Simulation summary

Compound & Space group & Theory & E$_{form}$ [eV/atom] \\
\hline
SbV$_6$Zn & No. 200 & SOGGA11 & -0.09 \\
Cl$_6$GeNa$_2$Sn & No. 146 & PBEsol & -1.31 \\
Br$_3$GaK & No. 12 & PBEsol & -1.33 \\
Al$_4$InP$_4$Sb & No. 8 & SevenNet-l3i5 (machine-learned potential) & -0.45 \\